Calculated properties

We ran SCAN on RhCoAl2 (P4/mmm, #123) ([100] axis strained by +1.5%, remaining dimensions unchanged) and found that its near-Fermi-level density of states (DOS, window half-width ≈ 0.2 eV) is 0.342 states/eV per atom and its mean Fermi velocity ⟨v_F⟩ is 3.689 10⁵ m/s. We ran r2SCAN+rVV10 on Ta6CN2 (P312, #149) (-0.8% (10-10) biaxial strain) and found that its near-Fermi-level density of states (DOS, window half-width ≈ 0.2 eV) is 0.279 states/eV per atom. When NiAs-type AuSn (-2% uniaxial strain parallel to [11-20]) is calculated with DFT (r2SCAN), the near-Fermi-level density of states (DOS, window half-width ≈ 0.2 eV) is 0.312 states/eV per atom, the mean Fermi velocity ⟨v_F⟩ is 11.82 10⁵ m/s and the applied uniaxial stress (σ > 0 for tension) is -0.616 GPa. When Fe4SeTe3 (P4mm, #99) is calculated with rev-vdW-DF2, the near-Fermi-level density of states (DOS, window half-width ≈ 0.2 eV) is 0.738 states/eV per atom, the electron spin polarization in an energy window around E_F is 11.63 % and the highest spin moment of any atom is 1.956 μ_B.